Q: What does DFT (PBEsol) give for ordered Ta0.5Nb1.5Ni in Amm2?
A: The density of states within about 0.2 eV of the Fermi energy is 0.814 states/eV per atom.

Task: estimate the DFT (PBEsol) result for K5CuO2Te in P4/mmm.
Answer: lowest q = 0 optical phonon frequency ν_opt (minus sign if imaginary) 69.12 1/cm

Task: estimate the PET-OMAD-S (machine-learned potential) result for ScZrN2 in P4/mmm (-1.5% uniaxial strain along [110]).
Answer: lowest q = 0 optical phonon frequency ν_opt (minus sign if imaginary) 241.7 1/cm

Task: estimate the HSE06 hybrid DFT result for β-tungsten monocarbide (in the unit cell of TiC) (remark: doubtful).
Answer: mean Fermi velocity ⟨v_F⟩ 8.721 10⁵ m/s